Relaxed structures from a DFT study of V at the coincidence interface of Mo(001) with TiN(001)

They can include metastable forms and reference structures, such as a clean host or a free molecule. Learned potentials proposed many of the starting structures, and made any amorphous part.

A slab (Mo73N36Ti36V, net moment 1.9 μB), relaxed in r2SCAN with the first 26 atoms held:
146
Lattice="6.3013 6.3013 0 -6.3013 6.3013 0 0 0 35.49" pbc="T T F"
Ti 0.128 2.231 12.841
N -2.032 6.373 12.768
Ti 2.118 4.221 12.874
Ti 0.077 6.375 12.884
Ti -2.03 8.482 12.884
Ti 2.101 8.51 12.869
Ti 0.106 10.506 12.869
Ti -2.035 4.213 12.968
N -4.114 4.291 12.956
N 0.045 4.298 12.969
N 4.235 4.281 12.975
N 2.178 6.338 12.975
Ti -4.191 6.37 12.968
Ti 4.269 6.372 12.971
N 0.043 8.448 12.971
N -4.107 8.45 12.969
N 0.029 0.049 13.082
N -2.054 2.132 13.082
Mo -3.588 4.816 15.112
Mo -0.289 4.812 15.117
Mo 2.977 5.08 15.126
Mo -3.592 8.115 15.117
Mo -0.277 8.128 15.126
Mo -0.518 1.585 15.201
Mo 3.044 7.966 15.172
Mo -0.438 11.449 15.172
N 0.052 2.156 6.526
N -2.043 4.259 6.495
N 2.16 4.264 6.509
N -4.146 6.362 6.495
N 0.057 6.362 6.499
N 4.257 6.361 6.512
N -2.044 8.463 6.498
N 2.162 8.458 6.517
N 0.053 10.567 6.517
Ti 0.056 0.06 6.684
Ti -2.045 2.161 6.684
Ti 2.158 2.158 6.675
Ti -4.143 4.263 6.677
Ti 0.055 4.262 6.675
Ti 4.256 4.261 6.679
Ti -2.045 6.361 6.652
Ti 2.158 6.36 6.679
Ti 0.055 8.46 6.673
N -2.045 6.361 8.646
N 0.056 0.06 8.691
N -2.043 2.16 8.691
Ti 0.06 2.164 8.718
N 2.158 2.157 8.674
N -4.142 4.264 8.68
Ti -2.045 4.257 8.668
N 0.053 4.262 8.674
Ti 2.15 4.254 8.69
N 4.258 4.261 8.679
Ti -4.149 6.361 8.668
Ti 0.061 6.362 8.677
N 2.157 6.363 8.679
Ti 4.259 6.363 8.692
Ti -2.043 8.465 8.676
N 0.055 8.46 8.669
Ti 2.151 8.468 8.702
Ti 0.062 10.557 8.701
Ti 0.039 0.058 10.831
Ti -2.046 2.143 10.833
N 0.057 2.162 10.809
N -2.043 4.249 10.832
Ti -4.121 4.285 10.791
Ti 0.038 4.279 10.782
N 2.155 4.259 10.808
Ti 4.254 4.294 10.809
Ti -2.057 6.348 10.799
N -4.156 6.362 10.831
N 0.064 6.363 10.81
Ti 2.19 6.358 10.807
Ti -4.126 8.443 10.782
N -2.042 8.47 10.811
Ti 0.046 8.452 10.769
N 2.158 8.463 10.813
N 0.058 10.563 10.813
N 4.263 6.367 10.853
Mo 1.241 3.346 16.612
Mo -1.913 6.491 16.564
Mo 1.224 6.498 16.612
Mo -1.907 9.628 16.609
Mo 1.231 9.637 16.625
Mo -1.91 3.366 16.652
Mo -5.04 6.496 16.651
Mo 4.382 6.487 16.805
Mo -3.481 4.924 18.234
Mo -0.339 4.931 18.229
Mo 2.8 4.906 18.235
Mo -3.475 8.068 18.231
Mo -0.344 8.061 18.229
Mo 2.795 8.078 18.247
Mo -0.328 11.202 18.249
Mo -0.326 1.779 18.259
Mo 1.239 3.343 19.79
Mo -1.912 3.351 19.803
Mo -5.056 6.492 19.799
Mo -1.913 6.494 19.769
Mo 1.23 6.491 19.794
Mo -1.916 9.636 19.785
Mo 1.237 9.643 19.806
Mo 4.388 6.491 19.853
Mo -0.337 1.77 21.396
Mo -3.486 4.918 21.381
Mo -0.337 4.919 21.38
Mo 2.81 4.916 21.389
Mo -3.487 8.069 21.382
Mo -0.342 8.068 21.379
Mo 2.813 8.069 21.383
Mo -0.337 11.217 21.389
Mo 1.236 3.343 22.937
Mo -5.066 6.49 22.943
Mo -1.916 9.644 22.946
Mo -1.914 3.342 22.962
Mo -1.911 6.493 22.951
Mo 1.239 6.492 22.97
Mo 4.385 6.491 22.974
Mo 1.236 9.639 22.977
Mo -0.354 1.775 24.531
Mo -3.483 4.901 24.526
Mo -0.343 4.938 24.525
Mo 2.812 4.931 24.544
Mo -3.465 8.066 24.523
Mo -0.328 8.068 24.52
Mo 2.804 8.066 24.51
Mo -0.343 11.207 24.523
Mo -1.937 3.329 26.149
Mo 1.236 3.349 26.06
Mo -5.066 6.478 26.062
Mo -1.898 6.498 26.142
Mo 4.362 6.494 26.145
Mo -1.891 9.629 26.121
Mo 1.241 6.513 26.162
Mo 1.24 9.629 26.176
Mo -0.488 8.08 27.529
Mo 2.889 8.053 27.511
Mo -0.241 4.818 27.583
V 2.749 4.803 27.61
Mo -3.546 5.016 27.593
Mo -3.576 8.083 27.64
Mo -0.264 11.297 27.589
Mo -0.251 1.77 27.66
Mo 1.217 3.331 28.985
Mo -5.058 6.47 28.982

A slab (Mo74N36Ti36V, net moment 3.1 μB), relaxed in r2SCAN with the first 26 atoms held:
147
Lattice="6.3013 6.3013 0 -6.3013 6.3013 0 0 0 35.49" pbc="T T F"
Ti 0.128 2.231 12.841
N -2.032 6.373 12.768
Ti 2.118 4.221 12.874
Ti 0.077 6.375 12.884
Ti -2.03 8.482 12.884
Ti 2.101 8.51 12.869
Ti 0.106 10.506 12.869
Ti -2.035 4.213 12.968
N -4.114 4.291 12.956
N 0.045 4.298 12.969
N 4.235 4.281 12.975
N 2.178 6.338 12.975
Ti -4.191 6.37 12.968
Ti 4.269 6.372 12.971
N 0.043 8.448 12.971
N -4.107 8.45 12.969
N 0.029 0.049 13.082
N -2.054 2.132 13.082
Mo -3.588 4.816 15.112
Mo -0.289 4.812 15.117
Mo 2.977 5.08 15.126
Mo -3.592 8.115 15.117
Mo -0.277 8.128 15.126
Mo -0.518 1.585 15.201
Mo 3.044 7.966 15.172
Mo -0.438 11.449 15.172
V 0.03 2.133 4.652
N -2.057 4.273 6.521
N 2.174 4.278 6.537
N -4.132 6.348 6.521
N 4.243 6.347 6.536
N 0.057 6.363 6.499
N -2.042 8.463 6.498
N 2.157 8.458 6.518
N 0.053 10.562 6.518
Ti -2.095 2.156 6.62
N 0.052 2.156 6.59
Ti 0.055 4.308 6.619
Ti -6.25 6.309 6.62
Ti -4.098 8.46 6.619
Ti -4.138 4.267 6.681
Ti 4.249 4.264 6.684
Ti -2.049 6.356 6.659
Ti 2.161 6.353 6.684
Ti 0.054 8.459 6.68
Ti 0.055 2.159 8.638
N 0.056 0.055 8.677
N -2.048 2.16 8.677
Ti -2.035 4.246 8.674
Ti 2.14 4.243 8.695
N -4.141 4.265 8.682
N 0.054 4.264 8.661
N 4.257 4.262 8.682
Ti -4.16 6.371 8.674
N -2.047 6.359 8.65
Ti 0.059 6.362 8.682
N 2.158 6.361 8.682
Ti 4.269 6.373 8.696
N -4.142 8.459 8.661
Ti -2.043 8.464 8.682
N 0.056 8.462 8.673
Ti 2.155 8.467 8.708
Ti 0.061 10.56 8.707
N 0.057 2.161 10.787
N -2.044 4.249 10.833
Ti -4.121 4.285 10.791
Ti 0.038 4.271 10.796
N 2.156 4.26 10.809
Ti 4.254 4.295 10.81
Ti -2.058 6.348 10.799
N -4.156 6.361 10.833
N 0.065 6.359 10.81
Ti 2.191 6.358 10.809
Ti -4.135 8.443 10.795
N -2.047 8.471 10.81
Ti 0.045 8.451 10.762
N 2.162 8.463 10.812
N 0.058 10.566 10.812
Ti 0.038 0.067 10.85
Ti -2.037 2.142 10.851
N 4.263 6.367 10.855
Mo 1.241 3.347 16.615
Mo -1.914 6.49 16.564
Mo 1.223 6.498 16.613
Mo -1.907 9.628 16.61
Mo 1.231 9.637 16.625
Mo -1.91 3.365 16.653
Mo -5.041 6.495 16.652
Mo 4.382 6.486 16.806
Mo -3.481 4.924 18.234
Mo -0.339 4.931 18.23
Mo 2.801 4.906 18.232
Mo -3.475 8.067 18.231
Mo -0.344 8.061 18.227
Mo 2.794 8.078 18.247
Mo -0.326 1.779 18.258
Mo -0.328 11.201 18.25
Mo 1.239 3.343 19.794
Mo -1.912 3.351 19.804
Mo -5.055 6.492 19.8
Mo -1.913 6.494 19.769
Mo 1.23 6.491 19.797
Mo -1.916 9.636 19.788
Mo 1.237 9.643 19.807
Mo 4.389 6.492 19.854
Mo -0.337 1.769 21.393
Mo -3.487 4.918 21.382
Mo -0.338 4.92 21.38
Mo 2.811 4.916 21.384
Mo -3.487 8.068 21.384
Mo -0.342 8.067 21.375
Mo 2.813 8.069 21.384
Mo -0.336 11.217 21.39
Mo 1.238 3.344 22.943
Mo -5.065 6.491 22.945
Mo -1.914 3.341 22.96
Mo -1.912 6.492 22.95
Mo 1.239 6.496 22.977
Mo 4.388 6.492 22.976
Mo -1.913 9.644 22.954
Mo 1.237 9.641 22.98
Mo -0.358 1.769 24.528
Mo -3.485 4.903 24.528
Mo -0.342 4.935 24.527
Mo 2.813 4.931 24.525
Mo -3.465 8.067 24.528
Mo -0.329 8.067 24.511
Mo 2.802 8.069 24.512
Mo -0.34 11.203 24.527
Mo -1.935 3.333 26.143
Mo 1.238 3.354 26.066
Mo -5.064 6.481 26.065
Mo -1.893 6.502 26.14
Mo 4.365 6.502 26.144
Mo -1.891 9.633 26.138
Mo 1.236 6.511 26.176
Mo 1.238 9.626 26.178
Mo -0.466 8.068 27.526
Mo 2.93 8.068 27.524
Mo -0.248 1.771 27.649
Mo -0.272 4.828 27.593
Mo 2.742 4.816 27.594
Mo -3.555 5.012 27.595
Mo -3.575 8.067 27.648
Mo -0.27 11.316 27.596
Mo 1.235 3.359 28.992
Mo -5.063 6.479 28.99

A slab (Mo74N36Ti36V, net moment 0.7 μB), relaxed in r2SCAN with the first 26 atoms held:
147
Lattice="6.3013 6.3013 0 -6.3013 6.3013 0 0 0 35.49" pbc="T T F"
Ti 0.128 2.231 12.841
N -2.032 6.373 12.768
Ti 2.118 4.221 12.874
Ti 0.077 6.375 12.884
Ti -2.03 8.482 12.884
Ti 2.101 8.51 12.869
Ti 0.106 10.506 12.869
Ti -2.035 4.213 12.968
N -4.114 4.291 12.956
N 0.045 4.298 12.969
N 4.235 4.281 12.975
N 2.178 6.338 12.975
Ti -4.191 6.37 12.968
Ti 4.269 6.372 12.971
N 0.043 8.448 12.971
N -4.107 8.45 12.969
N 0.029 0.049 13.082
N -2.054 2.132 13.082
Mo -3.588 4.816 15.112
Mo -0.289 4.812 15.117
Mo 2.977 5.08 15.126
Mo -3.592 8.115 15.117
Mo -0.277 8.128 15.126
Mo -0.518 1.585 15.201
Mo 3.044 7.966 15.172
Mo -0.438 11.449 15.172
N 0.052 2.156 6.526
N -2.043 4.259 6.495
N 2.161 4.264 6.509
N -4.146 6.362 6.495
N 0.057 6.362 6.499
N 4.258 6.362 6.512
N -2.044 8.463 6.498
N 2.162 8.458 6.517
N 0.053 10.567 6.517
Ti 0.056 0.059 6.684
Ti -2.044 2.161 6.684
Ti 2.158 2.159 6.675
Ti -4.143 4.263 6.677
Ti 0.055 4.262 6.675
Ti 4.256 4.261 6.678
Ti -2.044 6.361 6.652
Ti 2.158 6.361 6.679
Ti 0.056 8.46 6.673
N -2.044 6.361 8.646
N 0.056 0.061 8.691
N -2.043 2.16 8.691
Ti 0.06 2.165 8.718
N 2.158 2.157 8.674
N -4.142 4.264 8.68
Ti -2.045 4.257 8.668
N 0.053 4.263 8.674
Ti 2.15 4.254 8.69
N 4.259 4.261 8.678
Ti -4.149 6.361 8.668
Ti 0.061 6.362 8.676
N 2.158 6.363 8.679
Ti 4.259 6.363 8.691
Ti -2.043 8.465 8.676
N 0.055 8.46 8.669
Ti 2.152 8.468 8.702
Ti 0.063 10.557 8.701
Ti 0.04 0.058 10.831
Ti -2.046 2.143 10.833
N 0.057 2.162 10.809
N -2.043 4.249 10.831
Ti -4.12 4.285 10.79
Ti 0.038 4.279 10.782
N 2.156 4.259 10.807
Ti 4.254 4.294 10.809
Ti -2.057 6.348 10.799
N -4.156 6.362 10.831
N 0.064 6.363 10.81
Ti 2.19 6.358 10.807
Ti -4.126 8.443 10.781
N -2.042 8.47 10.81
Ti 0.047 8.452 10.769
N 2.159 8.463 10.813
N 0.058 10.563 10.813
N 4.263 6.367 10.853
Mo 1.242 3.347 16.613
Mo -1.909 3.367 16.648
Mo -1.914 6.492 16.564
Mo 1.224 6.5 16.61
Mo -1.907 9.629 16.607
Mo 1.232 9.639 16.624
Mo -5.041 6.498 16.651
Mo 4.383 6.488 16.805
Mo -3.481 4.927 18.234
Mo -0.338 4.932 18.231
Mo 2.802 4.908 18.235
Mo -3.475 8.069 18.232
Mo -0.343 8.064 18.228
Mo 2.797 8.081 18.249
Mo -0.325 1.78 18.258
Mo -0.327 11.203 18.25
Mo 1.239 3.346 19.793
Mo -1.912 3.354 19.798
Mo -5.054 6.495 19.8
Mo -1.911 6.498 19.768
Mo 1.231 6.494 19.788
Mo -1.915 9.639 19.783
Mo 1.238 9.646 19.804
Mo 4.389 6.496 19.854
Mo -0.337 1.772 21.396
Mo -3.484 4.92 21.383
Mo -0.337 4.922 21.385
Mo 2.813 4.917 21.389
Mo -3.485 8.071 21.387
Mo -0.34 8.071 21.378
Mo 2.813 8.073 21.388
Mo -0.337 11.22 21.391
Mo -1.908 3.344 22.946
Mo 1.239 3.348 22.949
Mo 1.24 6.499 22.95
Mo -1.916 9.647 22.942
Mo -5.065 6.496 22.95
Mo -1.912 6.496 22.951
Mo 4.388 6.496 22.977
Mo 1.239 9.647 22.974
Mo -0.353 1.774 24.536
Mo -3.481 4.91 24.528
Mo -0.348 4.926 24.533
Mo 2.823 4.922 24.532
Mo -3.467 8.072 24.536
Mo -0.34 8.08 24.518
Mo 2.814 8.081 24.52
Mo -0.341 11.209 24.529
Mo -1.926 3.348 26.136
Mo 1.239 3.343 26.08
Mo -5.062 6.484 26.067
Mo -1.912 6.502 26.14
Mo 1.239 6.512 26.081
Mo 4.39 6.502 26.148
Mo -1.898 9.647 26.135
Mo 1.238 9.644 26.163
Mo -3.505 4.977 27.585
Mo -0.345 8.035 27.572
Mo 2.807 8.029 27.571
Mo -0.308 11.285 27.585
Mo -0.271 1.775 27.665
Mo -0.293 4.903 27.652
Mo 2.766 4.896 27.653
Mo -3.55 8.069 27.663
V 1.233 6.432 28.93
Mo 1.237 3.388 28.995
Mo -5.06 6.531 28.96

A slab (Mo73N36Ti36V, net moment 2.9 μB), relaxed in r2SCAN with the first 26 atoms held:
146
Lattice="6.3013 6.3013 0 -6.3013 6.3013 0 0 0 35.49" pbc="T T F"
Ti 0.128 2.231 12.841
N -2.032 6.373 12.768
Ti 2.118 4.221 12.874
Ti 0.077 6.375 12.884
Ti -2.03 8.482 12.884
Ti 2.101 8.51 12.869
Ti 0.106 10.506 12.869
Ti -2.035 4.213 12.968
N -4.114 4.291 12.956
N 0.045 4.298 12.969
N 4.235 4.281 12.975
N 2.178 6.338 12.975
Ti -4.191 6.37 12.968
Ti 4.269 6.372 12.971
N 0.043 8.448 12.971
N -4.107 8.45 12.969
N 0.029 0.049 13.082
N -2.054 2.132 13.082
Mo -3.588 4.816 15.112
Mo -0.289 4.812 15.117
Mo 2.977 5.08 15.126
Mo -3.592 8.115 15.117
Mo -0.277 8.128 15.126
Mo -0.518 1.585 15.201
Mo 3.044 7.966 15.172
Mo -0.438 11.449 15.172
N 0.052 2.156 6.526
N -2.043 4.259 6.495
N 2.16 4.264 6.509
N -4.146 6.362 6.495
N 0.057 6.361 6.499
N 4.258 6.361 6.512
N -2.044 8.463 6.498
N 2.162 8.458 6.517
N 0.053 10.567 6.518
Ti 0.056 0.059 6.684
Ti -2.044 2.161 6.684
Ti 2.158 2.158 6.675
Ti -4.143 4.262 6.677
Ti 0.055 4.262 6.675
Ti 4.256 4.261 6.679
Ti -2.044 6.361 6.652
Ti 2.158 6.36 6.679
Ti 0.056 8.46 6.673
N -2.045 6.361 8.646
N 0.056 0.06 8.691
N -2.043 2.16 8.691
Ti 0.06 2.164 8.718
N 2.158 2.157 8.674
N -4.142 4.264 8.68
Ti -2.045 4.257 8.668
N 0.053 4.262 8.674
Ti 2.15 4.254 8.69
N 4.259 4.261 8.679
Ti -4.149 6.361 8.668
Ti 0.061 6.362 8.677
N 2.158 6.362 8.679
Ti 4.259 6.363 8.692
Ti -2.043 8.465 8.676
N 0.055 8.46 8.669
Ti 2.152 8.468 8.702
Ti 0.063 10.557 8.701
Ti 0.04 0.058 10.831
Ti -2.046 2.143 10.833
N 0.057 2.162 10.809
N -2.043 4.249 10.832
Ti -4.12 4.285 10.79
Ti 0.038 4.279 10.782
N 2.155 4.259 10.808
Ti 4.254 4.294 10.809
Ti -2.057 6.348 10.799
N -4.156 6.362 10.831
N 0.064 6.363 10.81
Ti 2.19 6.358 10.807
Ti -4.126 8.443 10.782
N -2.042 8.47 10.811
Ti 0.046 8.452 10.769
N 2.158 8.463 10.813
N 0.058 10.563 10.813
N 4.263 6.367 10.853
Mo 1.242 3.347 16.613
Mo -1.909 3.366 16.65
Mo -1.914 6.491 16.564
Mo 1.224 6.498 16.611
Mo -1.907 9.628 16.61
Mo 1.232 9.636 16.623
Mo -5.04 6.496 16.652
Mo 4.383 6.487 16.804
Mo -3.481 4.925 18.234
Mo -0.338 4.929 18.231
Mo 2.801 4.906 18.233
Mo -3.475 8.068 18.231
Mo -0.344 8.061 18.227
Mo -0.325 1.778 18.258
Mo 2.795 8.078 18.252
Mo -0.327 11.202 18.251
Mo 1.24 3.343 19.792
Mo -1.912 3.351 19.799
Mo -5.055 6.492 19.8
Mo -1.912 6.495 19.768
Mo 1.231 6.491 19.793
Mo -1.915 9.637 19.788
Mo 1.238 9.643 19.803
Mo 4.389 6.492 19.851
Mo -0.337 1.769 21.391
Mo -3.486 4.917 21.381
Mo -0.337 4.919 21.386
Mo 2.813 4.916 21.384
Mo -3.484 8.067 21.383
Mo -0.34 8.067 21.374
Mo 2.812 8.069 21.396
Mo -0.336 11.218 21.395
Mo -1.914 3.339 22.95
Mo 1.24 3.345 22.944
Mo -5.063 6.49 22.946
Mo -1.909 6.492 22.949
Mo 1.243 6.497 22.969
Mo 4.388 6.495 22.966
Mo -1.908 9.644 22.953
Mo 1.241 9.639 22.972
Mo -0.357 1.768 24.524
Mo -3.482 4.904 24.525
Mo -0.344 4.931 24.532
Mo 2.817 4.93 24.522
Mo -3.46 8.067 24.528
Mo -0.327 8.067 24.505
Mo -0.343 11.207 24.533
Mo 2.804 8.069 24.55
Mo -1.915 3.349 26.12
Mo 1.246 3.347 26.068
Mo -5.056 6.488 26.068
Mo -1.896 6.505 26.145
Mo 4.385 6.487 26.123
Mo -1.894 9.63 26.143
Mo 1.228 6.494 26.152
Mo 1.228 9.643 26.156
Mo -0.404 8.065 27.507
Mo -0.259 1.771 27.642
Mo -0.276 4.82 27.601
Mo 2.759 4.835 27.583
Mo -3.536 4.991 27.585
Mo -3.572 8.066 27.647
V 2.889 8.067 27.581
Mo -0.273 11.326 27.602
Mo 1.227 3.358 28.983
Mo -5.067 6.478 28.981

A slab (Mo73N36Ti36V, net moment 0.1 μB), relaxed in r2SCAN with the first 26 atoms held:
146
Lattice="6.3013 6.3013 0 -6.3013 6.3013 0 0 0 35.49" pbc="T T F"
Ti 0.128 2.231 12.841
N -2.032 6.373 12.768
Ti 2.118 4.221 12.874
Ti 0.077 6.375 12.884
Ti -2.03 8.482 12.884
Ti 2.101 8.51 12.869
Ti 0.106 10.506 12.869
Ti -2.035 4.213 12.968
N -4.114 4.291 12.956
N 0.045 4.298 12.969
N 4.235 4.281 12.975
N 2.178 6.338 12.975
Ti -4.191 6.37 12.968
Ti 4.269 6.372 12.971
N 0.043 8.448 12.971
N -4.107 8.45 12.969
N 0.029 0.049 13.082
N -2.054 2.132 13.082
Mo -3.588 4.816 15.112
Mo -0.289 4.812 15.117
Mo 2.977 5.08 15.126
Mo -3.592 8.115 15.117
Mo -0.277 8.128 15.126
Mo -0.518 1.585 15.201
Mo 3.044 7.966 15.172
Mo -0.438 11.449 15.172
N 0.052 2.156 6.526
N -2.043 4.259 6.495
N 2.16 4.264 6.509
N -4.146 6.362 6.495
N 0.057 6.362 6.499
N 4.257 6.362 6.512
N -2.044 8.463 6.499
N 2.162 8.458 6.517
N 0.053 10.567 6.518
Ti 0.056 0.06 6.685
Ti -2.045 2.161 6.684
Ti 2.157 2.158 6.675
Ti -4.143 4.263 6.677
Ti 0.055 4.262 6.675
Ti 4.256 4.261 6.679
Ti -2.045 6.361 6.652
Ti 2.158 6.36 6.679
Ti 0.055 8.46 6.673
N -2.045 6.361 8.646
N 0.056 0.061 8.691
N -2.044 2.16 8.691
Ti 0.06 2.164 8.717
N 2.158 2.157 8.674
N -4.142 4.264 8.68
Ti -2.045 4.257 8.668
N 0.053 4.263 8.674
Ti 2.15 4.254 8.69
N 4.258 4.261 8.679
Ti -4.149 6.361 8.668
Ti 0.061 6.362 8.677
N 2.157 6.363 8.679
Ti 4.259 6.363 8.692
Ti -2.043 8.465 8.676
N 0.055 8.46 8.669
Ti 2.152 8.468 8.702
Ti 0.062 10.557 8.701
Ti 0.039 0.058 10.831
Ti -2.046 2.143 10.833
N 0.057 2.162 10.809
N -2.043 4.249 10.832
Ti -4.121 4.285 10.791
Ti 0.038 4.279 10.782
N 2.155 4.259 10.808
Ti 4.254 4.294 10.808
Ti -2.057 6.348 10.799
N -4.156 6.362 10.831
N 0.064 6.363 10.81
Ti 2.19 6.358 10.807
Ti -4.126 8.443 10.782
N -2.042 8.471 10.811
Ti 0.046 8.452 10.769
N 2.158 8.463 10.813
N 0.058 10.563 10.813
N 4.263 6.367 10.853
Mo 1.243 3.347 16.614
Mo -1.913 6.491 16.564
Mo 1.224 6.499 16.614
Mo -1.906 9.628 16.611
Mo 1.232 9.637 16.626
Mo -1.909 3.366 16.653
Mo -5.039 6.496 16.652
Mo 4.383 6.487 16.807
Mo -3.48 4.924 18.234
Mo -0.337 4.931 18.23
Mo 2.802 4.907 18.233
Mo -3.474 8.068 18.231
Mo -0.343 8.061 18.228
Mo 2.796 8.078 18.247
Mo -0.327 11.201 18.25
Mo -0.325 1.779 18.258
Mo 1.24 3.344 19.793
Mo -1.911 3.352 19.806
Mo -5.054 6.492 19.801
Mo -1.911 6.495 19.769
Mo 1.232 6.491 19.797
Mo -1.914 9.637 19.791
Mo 1.238 9.643 19.807
Mo 4.391 6.492 19.855
Mo -0.335 1.769 21.391
Mo -3.486 4.918 21.38
Mo -0.336 4.92 21.38
Mo 2.813 4.917 21.384
Mo -3.485 8.069 21.382
Mo -0.34 8.067 21.376
Mo 2.815 8.07 21.385
Mo -0.334 11.217 21.388
Mo 1.24 3.345 22.942
Mo -5.063 6.491 22.943
Mo -1.912 3.342 22.965
Mo -1.911 6.493 22.95
Mo 1.241 6.497 22.976
Mo 4.39 6.493 22.976
Mo -1.911 9.644 22.959
Mo 1.239 9.642 22.979
Mo -0.353 1.767 24.524
Mo -3.482 4.903 24.526
Mo -0.343 4.935 24.528
Mo 2.819 4.931 24.526
Mo -3.467 8.065 24.524
Mo -0.327 8.07 24.515
Mo 2.804 8.071 24.516
Mo -0.339 11.203 24.525
Mo 1.24 3.355 26.062
Mo -5.062 6.478 26.066
Mo -1.892 6.5 26.139
Mo 4.368 6.5 26.144
Mo -1.89 9.635 26.147
Mo -1.931 3.336 26.152
Mo 1.239 6.512 26.173
Mo 1.24 9.629 26.179
Mo -0.456 8.047 27.529
Mo 2.923 8.051 27.527
Mo -0.257 1.778 27.638
Mo -0.273 4.84 27.591
Mo 2.749 4.824 27.591
Mo -3.55 5.015 27.587
Mo -3.56 8.073 27.638
Mo -0.271 11.317 27.587
V -5.06 6.526 28.935
Mo 1.239 3.322 28.987

A slab (Mo73N36Ti36V), relaxed in r2SCAN with the first 26 atoms held:
146
Lattice="6.3013 6.3013 0 -6.3013 6.3013 0 0 0 35.49" pbc="T T F"
Ti 0.128 2.231 12.841
N -2.032 6.373 12.768
Ti 2.118 4.221 12.874
Ti 0.077 6.375 12.884
Ti -2.03 8.482 12.884
Ti 2.101 8.51 12.869
Ti 0.106 10.506 12.869
Ti -2.035 4.213 12.968
N -4.114 4.291 12.956
N 0.045 4.298 12.969
N 4.235 4.281 12.975
N 2.178 6.338 12.975
Ti -4.191 6.37 12.968
Ti 4.269 6.372 12.971
N 0.043 8.448 12.971
N -4.107 8.45 12.969
N 0.029 0.049 13.082
N -2.054 2.132 13.082
Mo -3.588 4.816 15.112
Mo -0.289 4.812 15.117
Mo 2.977 5.08 15.126
Mo -3.592 8.115 15.117
Mo -0.277 8.128 15.126
Mo -0.518 1.585 15.201
Mo 3.044 7.966 15.172
Mo -0.438 11.449 15.172
N 0.052 2.156 6.526
N -2.043 4.259 6.495
N 2.16 4.264 6.509
N -4.146 6.362 6.495
N 0.057 6.362 6.499
N 4.257 6.361 6.512
N -2.044 8.463 6.498
N 2.162 8.458 6.517
N 0.053 10.567 6.518
Ti 0.056 0.06 6.684
Ti -2.044 2.161 6.684
Ti 2.158 2.158 6.675
Ti -4.143 4.262 6.677
Ti 0.055 4.262 6.675
Ti 4.256 4.261 6.679
Ti -2.045 6.361 6.652
Ti 2.158 6.36 6.679
Ti 0.056 8.46 6.673
N -2.045 6.361 8.646
N 0.056 0.06 8.691
N -2.043 2.16 8.691
Ti 0.06 2.164 8.718
N 2.158 2.157 8.674
N -4.142 4.264 8.68
Ti -2.045 4.257 8.668
N 0.053 4.262 8.674
Ti 2.15 4.254 8.69
N 4.258 4.261 8.679
Ti -4.149 6.361 8.668
Ti 0.061 6.362 8.676
N 2.157 6.363 8.679
Ti 4.259 6.363 8.692
Ti -2.043 8.465 8.676
N 0.055 8.46 8.669
Ti 2.152 8.468 8.702
Ti 0.062 10.557 8.701
Ti 0.039 0.058 10.831
Ti -2.046 2.143 10.833
N 0.057 2.161 10.809
N -2.043 4.249 10.832
Ti -4.121 4.285 10.791
Ti 0.038 4.279 10.782
N 2.155 4.259 10.808
Ti 4.254 4.294 10.809
Ti -2.057 6.348 10.799
N -4.156 6.362 10.831
N 0.064 6.363 10.81
Ti 2.19 6.358 10.807
Ti -4.126 8.443 10.782
N -2.042 8.47 10.811
Ti 0.046 8.452 10.769
N 2.158 8.463 10.813
N 0.058 10.563 10.813
N 4.263 6.367 10.853
Mo 1.242 3.348 16.613
Mo -1.913 6.493 16.564
Mo 1.224 6.5 16.612
Mo -1.906 9.63 16.611
Mo 1.232 9.639 16.625
Mo -1.909 3.367 16.652
Mo -5.039 6.497 16.652
Mo 4.384 6.489 16.807
Mo -3.481 4.927 18.235
Mo -0.338 4.933 18.229
Mo 2.802 4.909 18.233
Mo -3.475 8.071 18.232
Mo -0.343 8.064 18.228
Mo 2.796 8.082 18.247
Mo -0.326 1.782 18.259
Mo -0.327 11.204 18.251
Mo 1.239 3.348 19.793
Mo -1.911 3.356 19.804
Mo -5.054 6.496 19.801
Mo -1.912 6.499 19.769
Mo 1.231 6.495 19.792
Mo -1.915 9.641 19.789
Mo 1.238 9.648 19.807
Mo 4.39 6.496 19.854
Mo -0.336 1.775 21.394
Mo -3.486 4.923 21.384
Mo -0.337 4.926 21.379
Mo 2.812 4.922 21.383
Mo -3.485 8.075 21.386
Mo -0.34 8.073 21.375
Mo 2.814 8.075 21.384
Mo -0.335 11.222 21.392
Mo 1.238 3.351 22.938
Mo -5.064 6.499 22.946
Mo -1.912 6.498 22.948
Mo -1.914 3.347 22.962
Mo 1.239 6.503 22.967
Mo 4.389 6.498 22.974
Mo -1.911 9.65 22.957
Mo 1.238 9.648 22.979
Mo -0.361 1.78 24.529
Mo -3.483 4.906 24.531
Mo -0.337 4.946 24.523
Mo 2.81 4.942 24.522
Mo -3.461 8.079 24.529
Mo -0.32 8.066 24.512
Mo 2.794 8.068 24.513
Mo -0.34 11.206 24.531
Mo -1.941 3.34 26.147
Mo 1.24 3.37 26.051
Mo -5.063 6.492 26.064
Mo -1.883 6.509 26.129
V 1.237 6.517 26.109
Mo 4.356 6.51 26.135
Mo -1.881 9.639 26.142
Mo 1.239 9.62 26.178
Mo -0.422 8.013 27.501
Mo 2.889 8.025 27.499
Mo -0.246 1.809 27.644
Mo -0.24 4.892 27.562
Mo 2.716 4.876 27.562
Mo -3.552 5.04 27.594
Mo -3.572 8.106 27.643
Mo -0.271 11.345 27.594
Mo 1.238 3.419 28.973
Mo -5.061 6.517 28.977
